HSE06 gives a (010) slab of FrLi2As (about 14 Å thick (on the ordered crystal's own axes), with Ag for the outermost Li) an electron affinity of 2.2 eV.
HSE06 gives the (001) surface plane of monoclinic FeNb2O6 (ferrous niobate) (space group C2/m) (6.0 Å film) an electron affinity of 2.0 eV.